DFT results

Sr4ZnIn in No. 123, uniaxial ε_[001] = +2.4%, ε_⊥ = 0
functional: PBEsol
wavenumber of the lowest-lying optical phonon at the Brillouin zone centre (negative if imaginary): 32.71 1/cm

Cs2LiInF6 in No. 164, +1.5% shear, axes [11-20] and [0001]
functional: PET-OMAD-S (machine-learned potential)
wavenumber of the lowest-lying optical phonon at the Brillouin zone centre (negative if imaginary): 39.01 1/cm